With r2SCAN ΔSCF on r2SCAN+rVV10 geometries, we obtain for a surface Mg atom (bonded to 5 O, and to Cl of the adsorbate; 0.3 Å above the adsorbate-free surface's top heavy atom) beside reacted SiMe3Cl (split into C3H9Si (on O) and Cl (on Mg)) on clean MgO(100) (surface coverage 0.71 nm⁻²) (remark: its lab check passed, but had no case like this; its calibration, in a metal, may not carry over; other products may be lower) a Mg 2p3/2 core-level binding energy (CLBE, from the surface's pre-adsorption vacuum level, aligned to one measured peak) of 53.41 eV.